DFT results

CaBiVO5 in Pbca, no. 61 / r2SCAN + SOC / r2SCAN+SOC band gap 3.47 eV
CuVS3 in Pnma, no. 62 / r2SCAN + SOC / r2SCAN+SOC band gap 0.15 eV
Cs3CaCd2F9 in P-3m1 / r2SCAN + SOC / r2SCAN+SOC band gap 5.27 eV
CsIn3Br8 in P-3m1 / r2SCAN + SOC / r2SCAN+SOC band gap 2.24 eV
RbNa3SnO4 in I41/a / r2SCAN + SOC / r2SCAN+SOC band gap 2.95 eV
YScGeO5 in C2/c, no. 15 / r2SCAN + SOC / r2SCAN+SOC band gap 4.32 eV
Ac2MgGeO6 in P4/mmm, no. 123 / r2SCAN + SOC / r2SCAN+SOC band gap 4.30 eV
Ac2O2S in P-3m1 / r2SCAN + SOC / r2SCAN+SOC band gap 3.36 eV